Simulation summary

We ran GGA-PBEsol on a slab cut parallel to the (10$\bar{1}$0) plane of Zr (thickness ≈ 11 Å) and found that its electron work function is 3.9 eV.
When the neutral point defect Co$_{\mathrm{Fe}}$ in FeCoB (#46) (biaxial ε$_{∥}$ = +1.5% on (001) ≡ {100}_tet, 24 atoms/cell, μ$_{i}$ from the pure elements) is calculated with r²SCAN (remark: doubtful: it includes the strain energy of another functional's geometry), the energy of formation is 0.1 eV.
We ran r²SCAN on C substituting for N (next to 1 Al, 4 Sc and 1 Y) in YSc2AlN4 (Cm) (1 in 16) and found that its unit cell dimension a is 10.54 Å, its length of lattice vector b is 3.172 Å, its lattice parameter c is 5.667 Å, its mean dopant-site bond length (CN = 6) is 2.270 Å and its relative variation of the volume per atom is 0.756 %.
When the (11$\bar{2}$0) face of ordered Mg$_{0.5}$Zn$_{0.5}$Te (#160) (4.4 Å slab) is calculated with GGA-PBEsol, the electron affinity (EA) is 3.1 eV.